Computed values

magnesium-doped cubic BN (space group F-43m), 3.12% B-site substitution, 2.7×10²¹ cm⁻³ (periodic neutral impurities, r2SCAN lattice of the undoped host, spin-orbit coupling neglected) was studied in HSE06 on r²SCAN geometries (remark: not checked against measurements; unreliable, as the coarse k-mesh may polarize the carriers falsely; its carriers are neither clearly free nor bound), where its minority-spin CBM minus majority-spin CBM equals 0.006 eV.